DFT results

Si: the Si(001) surface with 1 Cl, 1 P and 4 H added, structure 4d4bd5 was studied in PBEsol, where its ΔE vs. initial structure equals -4.03 eV.